Calculations on the (11-20) surface of NaYCdF6 (P3) (against: GaAs) with band alignment (HSE06, as a correction to r2SCAN+rVV10) yield a HSE06 conduction band offset relative to GaAs for the most stable surface of 1.18 eV, a HSE06 valence band offset (hole barrier) from GaAs at the most stable surface of 4.93 eV and a barrier height min(Φe, Φh) from GaAs at the HSE06 level of 1.18 eV.